Calculations on a Zn atom (bonded to 4 O; 4.00 Å from the defect) at an O vacancy with one H 2.3 Å away (charge -1; as H on metal; the missing O was bonded to 2 Ga and 1 Zn; the metals nearest to the vacant site are Zn at 1.2 Å, Ga at 1.7 Å, Ga at 2.5 Å, Ga at 3.0 Å and Ga at 3.1 Å) in a-GaZnO (Ga:Zn = 2:1) with HSE06 on r2SCAN geometries (remark: such values missed their lab check; a learned potential made the glass; metals trap two of the electrons) yield a quadrupole coupling C_Q of ⁶⁷Zn of 51.7 MHz.
Calculations on O diffusion along the coincidence interface of Mo(110) with β-Si3N4(0001) (matched at 15:2 surface cells, rotated by 19.5°, Si3N4 strained by 3.6% and 1.5%) with DFT (PBEsol) (remark: the same calculation in r2SCAN missed its lab check; an idealized interface; metastable, as the host can rebuild around the defect; some host atoms leave their sites in the lowest form) yield an energy of the interstitial O above the most stable state of O there of 0.00 eV.
Calculations on an interstitial H atom near the interface of an Al2O3 layer on Ge(001) (0.0 Å into the a-Al2O3 layer from interface 2 with the lower (001) face of Ge, bonds to 1 O when charged +1, to 1 Ge when charged -1) with HSE06 hybrid DFT (remark: one site in one model; one charge is only metastable; its depth differs with its charge; this method missed its lab check; includes rebonding) yield a mass-weighted displacement ΔQ between the charge states (+1/-1) of 6.8 amu^½ Å.
With HSE06 hybrid DFT, we obtain for W on Ga's site with added H near the interface of amorphous Al2O3 on β-Ga2O3(-201) (2.3 Å into the β-Ga2O3 from interface 1) (remark: one site in one model; the passivant doesn't stay bonded at the defect; its depth differs with its charge; this method missed its lab check) an isotropic W-183 hyperfine coupling of the atom with the most spin (charge state +3) of -113.6 MHz.
With r2SCAN+rVV10, we obtain for monoclinic (P21/c) Hf0.5Zr0.5O2 with Sr on 6.25% of the cation sites and compensating vacancies on 3.12% of the O sites (clamped to the polar phase's (001) plane at +2% biaxial strain, in its own lowest orientation, one quasi-random Hf15Zr15Sr2O62 cell) an effective coordination number of O of 3.3 and a mean bond length of O of 2.131 Å.
With RPBE//rev-vdW-DF2, we obtain for the surface reaction SiH2Cl2_ad → SiHCl2_ad + H_ad on Si-terminated NbSi2(10-12) in the presence of 6.5 coadsorbed Br per nm² (surface cell area 1.53 nm²) (remark: the surface itself rearranges; an adsorbed state may be short-lived; the layer rearranges into a higher form than its reference, and a lower one may exist; the reactant is unbound in this method, so this means little) an activation barrier from the adsorbed reactant of 1.94 eV.
Calculations on an Al atom (in C4H10AlO; bonded to O and C, and to 2 Ge of the surface) of the adsorbed product of the step AlMe2(OiPr) → AlMe(OiPr)* + Me* on p(2×2) asymmetric-dimer reconstruction of clean Ge(100) (coverage 0.78 × 10¹⁴ cm⁻²) with r2SCAN+rVV10 (remark: the product may have lower forms) yield a bond length Al-O of 1.80 Å, a bond length Al-C of 1.94 Å, a shortest bond length Al-Ge (to the surface) of 2.43 Å, a longest bond length Al-Ge (to the surface) of 2.73 Å and a height above the adsorbate-free surface's top heavy atom of 0.8 Å.
Calculations on an O atom (bonded to 2 In and 2 Zn; 2.36 Å from the defect) at interstitial H (charge -1; as a hydroxyl; nearest metals Zn at 2.3 Å, Zn at 2.4 Å, Ga at 2.6 Å, In at 2.6 Å and In at 3.0 Å) in In-Ga-Zn oxide (amorphous, 1:3:2 metal atomic ratio) with r2SCAN meta-GGA (remark: not checked against measurements; a learned potential made the glass; metals trap two of the electrons, and in HSE06 such forms are almost never as stable as charge +1; without the cell's charged background, about 0.2 eV higher per unit of positive charge; with the core hole its sign may differ) yield an initial-state O 1s binding-energy shift (relative to its element's mean in the defect-free film) of -0.61 eV and an initial-state O 1s binding-energy shift (relative to the same atom without the defect) of -0.09 eV.